Simulation summary

Task: estimate the MACE-MPA-0 (machine-learned potential) result for Cd2Mg3O8Zn3 [P3m1].
Answer: mean atomic volume 13 Å3/atom

Task: estimate the PET-OMat-S (machine-learned potential) result for HfWVC3 [P-3m1] (P-3m1 order with 0% unlike pairs).
Answer: energy relative to the P3m1 ordering 32.37 meV atom⁻¹

Q: What does optB88-vdW give for NiZr2 [I4/mcm]?
A: The lowest zone-centre optic mode frequency (negative when imaginary) is 125.7 cm⁻¹.

Q: What does SevenNet-l3i5 (machine-learned potential) give for MnNiO7V2 [C2] (remark: not the ground state)?
A: The lowest zone-centre optic mode frequency (negative when imaginary) is 88.38 cm⁻¹.

Task: estimate the DFT (PBEsol) result for B2La4N5 [C2/m] (+1.6% strain applied along the [100] axis).
Answer: a 12.74 Å, lattice parameter b 3.623 Å, cell parameter along the c axis 9.142 Å, ρ_calc 6.656 g/cm3, mean nearest-neighbour (NN) spacing 1.952 Å and minimum distance from La to its nearest neighbors 2.444 Å

Q: What does PBEsol+D3 give for CuInO2 [P4mm]?
A: The density of states within about 0.2 eV of the Fermi energy is 0.360 states/eV per atom and the average Fermi velocity is 4.975 10⁵ m/s.

Q: What does DFT (PBE) give for Fe3Se3Tl [P6_3/m] (FM spin arrangement)?
A: The mean atomic volume is 21 Å3/atom.

Task: estimate the DFT (PBEsol) result for C2GeSi4Sn [Pm] ((100)-plane biaxial strain: +4.5%).
Answer: mean atomic volume 17 Å3/atom

Task: estimate the PBE+D3 result for CdN2Si [R3m].
Answer: E_f -0.1 eV per atom

Task: estimate the DFT (PBEsol) result for NbV3C2N2 [Pmm2].
Answer: calculated energy gap 0.0 eV

Task: estimate the DFT (r2SCAN) result for AgSn2 [Fm-3m].
Answer: mean atomic volume 25 Å3/atom

Task: estimate the DFT (PBEsol) result for CoGe6NiRu [Imm2].
Answer: calculated energy gap 0.0 eV

Task: estimate the DFT (PBE) result for SrCaNbZrO6 [F-43m].
Answer: density of states within about 0.2 eV of the Fermi energy 0.208 states/eV per atom

Task: estimate the DFT (LDA) result for HfS4Zr [P-3m1] ((0001)-plane biaxial strain: +1.5%) (remark: without LO-TO splitting).
Answer: ω_max(Γ) 339 cm⁻¹

Task: estimate the GW (G0W0 from PBE) result for Al2AsSb [P-4m2] (+1% strain applied along the [110] axis).
Answer: calculated energy gap 1.2 eV

Q: What does PET-MAD-S 1.6 (machine-learned potential) give for S4Tl2ZnZr [C2/m] ((001)-plane biaxial strain: +1%)?
A: The energy difference ΔE with respect to the unstrained lattice is 0.807 meV atom⁻¹ and the direction-averaged in-plane stress σip (positive for tension) is 0.506 GPa.

Q: What does r2SCAN+D3(BJ) give for I2S [P4_2/mnm] (constrained to the SeI2 lattice)?
A: The mean nearest-neighbour (NN) spacing is 2.714 Å and the average of the 4 shortest interatomic distances from the S site is 2.714 Å.

Task: estimate the DFT (PBEsol) result for CsCl-type RuTi (+1.6% biaxial (110) strain at constant perpendicular cell length).
Answer: density of states within about 0.2 eV of the Fermi energy 0.270 states/eV per atom, average Fermi velocity 6.356 10⁵ m/s, energy difference ΔE with respect to the unstrained lattice 11.61 meV atom⁻¹ and direction-averaged in-plane stress σip (positive for tension) 7.862 GPa

Task: estimate the mBJ result for N2SiZn [P3m1].
Answer: calculated direct band gap 1.204 eV

Q: What does DFT (PBE) give for Pt2Si [I4/mmm] (+2.4% biaxial (110) strain at constant perpendicular cell length)?
A: The mean nearest-neighbour (NN) spacing is 2.532 Å, the minimum distance from Si to its nearest neighbors is 2.532 Å and the maximum distance from Si to its first-shell neighbors is 2.532 Å.

Task: estimate the GFN1-xTB (tight binding) result for MoS8W2Zr [P-6m2] (remark: doubtful: it relaxed to a cell whose proportions differ from the given one's by over 8%).
Answer: mean atomic volume 18 Å3/atom

Q: What does DFT (PBEsol) give for Al3GaO6 [R-3] (+1% biaxial strain in the (0001) plane)?
A: The direction-averaged hole mass mh (harmonic mean) is 1.786 m_0, the energy difference ΔE with respect to the unstrained lattice is 2.694 meV atom⁻¹ and the direction-averaged in-plane stress σip (positive for tension) is 5.187 GPa.

Task: estimate the WC result for rutile HfO2 (+1.2% strain applied along the [100] axis).
Answer: calculated energy gap 3.9 eV
When unstrained HfO2 (phase not stated) is measured, the band gap is 5.8 eV.

Q: What does DFT (PBEsol) give for CdMn4O8Zn [F222] (+3% biaxial (001) strain at constant perpendicular cell length)?
A: The mean nearest-neighbour (NN) spacing is 1.950 Å, the minimum distance from O to its nearest neighbors is 1.923 Å and the maximum distance from O to its first-shell neighbors is 2.231 Å.